[HSE06+D3(BJ)] PtPdSe₄ (C2/m), two-dimensional crystal, 1L: calculated bandgap energy = 1.16 eV
[HSE] KBiSSe (R3m), (112̄0)-oriented surface, d_slab = 4.2 Å: calculated bandgap energy = 2.94 eV
[GGA-PBEsol] MnZnF₄ (P2₁/c), (010)-oriented surface, d_slab = 9.6 Å (remark: not the ground state): calculated bandgap energy = 1.19 eV
[HSE] MgZr2Sn (I4/mmm): calculated bandgap energy = 0.00 eV
[HSE] HfGeO₄ (I4₁/a), (101)-oriented surface, d_slab = 13.2 Å: calculated bandgap energy = 5.14 eV
[HSE] LaInO (P4/nmm), (100)-oriented surface, d_slab = 10.1 Å: calculated bandgap energy = 0.00 eV
[optB88-vdW] BaO₃ (Aea2), (010)-oriented surface, d_slab = 14.3 Å: calculated bandgap energy = 2.17 eV
[HSEsol] ScAu (Pm3̄m), (110)-oriented surface, d_slab = 19.0 Å: calculated bandgap energy = 0.00 eV; vs experiment: bulk ScAu (CsCl type, Pm-3m): band gap 0 eV (a metal, no gap)
[BEEF-vdW] FrSnAs (P63mc), (10-10) surface, 14.6 Å film: calculated bandgap energy = 0.00 eV
[LDA] La₂BiTe (I4₁/amd), (110)-oriented surface, d_slab = 9.2 Å: calculated bandgap energy = 0.00 eV
[r²SCAN] AuBiTe₃ (Cmc2₁): calculated bandgap energy = 0.39 eV
[HSE] Ba3LaO4 (C2/m), (010) surface, 7.5 Å film: calculated bandgap energy = 0.00 eV